First-principles data

InGaZnO₄ in a low-density amorphous state at 5.53 g/cm³, O atom (neighbours Ga at 1.85 Å (which has 4 O), Zn at 2.04 Å (3 O), Zn at 2.05 Å (5 O), In at 2.14 Å (5 O)), undefected host, quenched structure no. 3 by LAK ΔSCF on r2SCAN geometries (remark: not checked against measurements; a learned potential made the glass) => O 1s binding energy relative to the average for oxygen in the defect-free film 0.60 eV